Calculated properties

Interstitial N in TaC (space group Fm-3m) (under 1 bar of N2, if no compound forms) was studied in r²SCAN+rVV10 on rescaled r²SCAN geometries (remark: not checked against measurements), where its common logarithm of the equilibrium N-to-host atom ratio in solid solution at 100 °C equals -56.1, its common logarithm of the equilibrium N-to-host atom ratio in solid solution at 400 °C equals -33.0 and its common logarithm of the equilibrium N-to-host atom ratio in solid solution at 800 °C equals -22.2.
N(i) in IrAl (space group Pm-3m) (under 1 bar each of NH3 and H2, if no compound forms) was studied in r²SCAN+rVV10 on rescaled r²SCAN geometries (remark: not checked against measurements; the real crystal is probably full of vacancies, unlike this ideal one), where its common logarithm of the equilibrium N-to-host atom ratio in solid solution at 100 °C equals -51.1, its common logarithm of the equilibrium N-to-host atom ratio in solid solution at 400 °C equals -27.4 and its common logarithm of the equilibrium N-to-host atom ratio in solid solution at 800 °C equals -16.2.
N trapped at a vacancy in Al (space group Fm-3m) (vacancies in equilibrium, under 1 bar each of NH3 and H2, if no compound forms) was studied in r²SCAN+rVV10 on rescaled r²SCAN geometries (remark: not checked against measurements; a site further from the vacancy may bind it more), where its common logarithm of the equilibrium N-to-host atom ratio in solid solution at 100 °C equals -5.6 and its common logarithm of the equilibrium N-to-host atom ratio in solid solution at 400 °C equals -2.0.
N trapped at a vacancy in Fe (space group Im-3m) (ferromagnetic, vacancies in equilibrium, under 1 bar of N2, if no compound forms) was studied in r²SCAN on rescaled RPBE geometries (remark: not checked against measurements; this functional tends to overestimate metals' moments), where its common logarithm of the equilibrium N-to-host atom ratio in solid solution at 100 °C equals -22.3, its common logarithm of the equilibrium N-to-host atom ratio in solid solution at 400 °C equals -14.0 and its common logarithm of the equilibrium N-to-host atom ratio in solid solution at 800 °C equals -10.1.
Within r²SCAN+rVV10 on rescaled r²SCAN geometries, N(i) in OsAl (space group Pm-3m) (under 1 bar each of NH3 and H2, if no compound forms) (remark: not checked against measurements) is found to have a common logarithm of the equilibrium N-to-host atom ratio in solid solution at 100 °C of -19.9, a common logarithm of the equilibrium N-to-host atom ratio in solid solution at 400 °C of -10.4 and a common logarithm of the equilibrium N-to-host atom ratio in solid solution at 800 °C of -5.9.
N bound to a monovacancy in Ru (space group P6_3/mmc) (vacancies in equilibrium, under 1 bar each of NH3 and H2, if no compound forms) was studied in r2SCAN (remark: not checked against measurements), where its common logarithm of the equilibrium N-to-host atom ratio in solid solution at 100 °C equals -53.1, its common logarithm of the equilibrium N-to-host atom ratio in solid solution at 400 °C equals -28.7 and its common logarithm of the equilibrium N-to-host atom ratio in solid solution at 800 °C equals -17.2.
Within RPBE on rescaled r²SCAN geometries, N(i) in AuAl2 (space group Fm-3m) (under 1 bar each of NH3 and H2, if no compound forms) (remark: not checked against measurements) is found to have a common logarithm of the equilibrium N-to-host atom ratio in solid solution at 100 °C of -27.4, a common logarithm of the equilibrium N-to-host atom ratio in solid solution at 400 °C of -14.1 and a common logarithm of the equilibrium N-to-host atom ratio in solid solution at 800 °C of -7.8.
N trapped at a vacancy in Nb (space group Im-3m) (vacancies in equilibrium, under 1 bar of N2, if no compound forms) was studied in PBEsol on rescaled r²SCAN geometries (remark: not checked against measurements; beyond the dilute limit, so only a formal value), where its common logarithm of the equilibrium N-to-host atom ratio in solid solution at 100 °C equals -1.0 and its common logarithm of the equilibrium N-to-host atom ratio in solid solution at 400 °C equals -1.9.
N(i) in Pd (space group Fm-3m) (under 1 bar of N2, if no compound forms) was studied in PBEsol on rescaled r²SCAN geometries (remark: the same calculation in r2SCAN missed its lab check on heats of solution; run without spin, though r2SCAN would give the crystal moments), where its common logarithm of the equilibrium N-to-host atom ratio in solid solution at 100 °C equals -19.1, its common logarithm of the equilibrium N-to-host atom ratio in solid solution at 400 °C equals -12.5 and its common logarithm of the equilibrium N-to-host atom ratio in solid solution at 800 °C equals -9.3.
Within r2SCAN, N bound to a monovacancy in Rh (space group Fm-3m) (vacancies in equilibrium, under 1 bar each of NH3 and H2, if no compound forms) (remark: not checked against measurements) is found to have a common logarithm of the equilibrium N-to-host atom ratio in solid solution at 100 °C of -42.9, a common logarithm of the equilibrium N-to-host atom ratio in solid solution at 400 °C of -22.9 and a common logarithm of the equilibrium N-to-host atom ratio in solid solution at 800 °C of -13.4.
Within r²SCAN+rVV10 on rescaled r²SCAN geometries, N(i) in Hf (space group P6_3/mmc) (under 1 bar each of NH3 and H2, if no compound forms) (remark: the same calculation in r2SCAN missed its lab check on heats of solution; beyond the dilute limit, so only a formal value) is found to have a common logarithm of the equilibrium N-to-host atom ratio in solid solution at 100 °C of 52.5, a common logarithm of the equilibrium N-to-host atom ratio in solid solution at 400 °C of 29.7 and a common logarithm of the equilibrium N-to-host atom ratio in solid solution at 800 °C of 19.3.
Within r²SCAN on rescaled RPBE geometries, N(i) in Co (space group Fm-3m) (ferromagnetic, under 1 bar of N2, if no compound forms) (remark: the same calculation in RPBE missed its lab check on heats of solution; this functional tends to overestimate metals' moments) is found to have a common logarithm of the equilibrium N-to-host atom ratio in solid solution at 100 °C of -19.6, a common logarithm of the equilibrium N-to-host atom ratio in solid solution at 400 °C of -12.9 and a common logarithm of the equilibrium N-to-host atom ratio in solid solution at 800 °C of -9.7.
Within r²SCAN+rVV10 on rescaled r²SCAN geometries, N(i) in Zr (space group P6_3/mmc) (under 1 bar of N2, if no compound forms) (remark: the same calculation in r2SCAN missed its lab check on heats of solution; beyond the dilute limit, so only a formal value) is found to have a common logarithm of the equilibrium N-to-host atom ratio in solid solution at 100 °C of 53.6, a common logarithm of the equilibrium N-to-host atom ratio in solid solution at 400 °C of 27.7 and a common logarithm of the equilibrium N-to-host atom ratio in solid solution at 800 °C of 15.8.
Within PBEsol on rescaled r²SCAN geometries, N(i) in TiSi2 (space group Fddd) (under 1 bar of N2, if no compound forms) (remark: not checked against measurements) is found to have a common logarithm of the equilibrium N-to-host atom ratio in solid solution at 100 °C of -11.5, a common logarithm of the equilibrium N-to-host atom ratio in solid solution at 400 °C of -8.5 and a common logarithm of the equilibrium N-to-host atom ratio in solid solution at 800 °C of -7.0.
Interstitial N in RuAl (space group Pm-3m) (under 1 bar of N2, if no compound forms) was studied in PBEsol on rescaled r²SCAN geometries (remark: not checked against measurements), where its common logarithm of the equilibrium N-to-host atom ratio in solid solution at 100 °C equals -9.8, its common logarithm of the equilibrium N-to-host atom ratio in solid solution at 400 °C equals -7.4 and its common logarithm of the equilibrium N-to-host atom ratio in solid solution at 800 °C equals -6.2.
N(i) in Ti (space group P6_3/mmc) (under 1 bar of N2, if no compound forms) was studied in PBEsol on rescaled r²SCAN geometries (remark: the same calculation in r2SCAN missed its lab check on heats of solution; beyond the dilute limit, so only a formal value), where its common logarithm of the equilibrium N-to-host atom ratio in solid solution at 100 °C equals 51.4, its common logarithm of the equilibrium N-to-host atom ratio in solid solution at 400 °C equals 26.4 and its common logarithm of the equilibrium N-to-host atom ratio in solid solution at 800 °C equals 15.0.